DFT results

r²SCAN gives CaBi3 (space group Cmcm) a density of 8.64 g/cm³, an energy above competing phases of 59 meV/atom, a cohesive energy of 2.64 eV/atom and a states at Fermi level of 0.56 per eV per atom.
r²SCAN predicts that LaMoO4Br (space group P-1) has a density of 4.52 g/cm³, an energy above competing phases of 16 meV/atom and a cohesive energy of 5.85 eV/atom.